Simulation summary

## Pt5Se7STe2 in P-1, far pair
r2SCAN+D3(BJ) results
shortest S···S pair distance d$_{min}$: 4.836 angstrom

## Ru$_7$SSi$_8$ in P1, intermediate pair configuration
r2SCAN results
remark: doubtful: a label or description may not fit the structure that was computed
shortest S···S pair distance d$_{min}$: 2.762 angstrom

## Ta$_8$Nb$_2$C$_7$S in C2/m, intermediate pair configuration
r2SCAN results
shortest S···S pair distance d$_{min}$: 4.606 angstrom

## Ca4Ta4SO13 in P1, close pair
HSE06 results
shortest S···S pair distance d$_{min}$: 2.984 angstrom

## Hg$_2$Zn$_6$Se$_5$STe$_2$ in P1, far configuration
HSE06 results
shortest S···S pair distance d$_{min}$: 7.205 angstrom